PbSnSe3 (Pnma); HSE06 with spin-orbit coupling; excess of the least direct gap over the band gap by HSE06 with spin-orbit coupling 0.03 eV; narrowing of HSE06's band gap by spin-orbit coupling 0.05 eV